Simulation summary

crystal & space group & case & functional & result \\
\hline
c-indium(III) oxide & - & $\mathrm{Ag_{In}}$, C2-symmetric In site, neutral & DFT-HSE06 & interatomic separation r(Ag-O) for the 2 O atoms closest to Ag 1.98 Å; k$_{stretch}$(Ag–O) for the 2 nearest O atoms 12.0 eV/Å²; Ag–O distance (3rd to 4th nearest O atoms) 2.10 Å; spring constant for stretching between silver and the 3rd to 4th closest oxygen atoms 5.3 eV/Å²; distance from Ag to each of its 5th through 6th closest O neighbors 2.54 Å; radial spring constant between silver and the 5th to 6th closest oxygen atoms 0.4 eV/Å² \\
alpha-aluminum oxide & R$\bar{3}$c, No. 167 & $\mathrm{Ag_{Al}}$, charge -2, Ag relaxed off the site & DFT-HSE06 & d(Ag–O) for the 3 closest O neighboring Ag or its starting site 2.06 Å; Ag–O bond-stretching force constant k (3 closest O among the neighbours of Ag and of its original site) 12.0 eV/Å²; interatomic distance between Ag and the 4th through 6th closest of the oxygen atoms adjacent to it or to its unrelaxed position 2.51 Å; Ag–O stretching force constant for the 4th to 6th nearest O among the neighbors of Ag and of its initial site 2.3 eV/Å² \\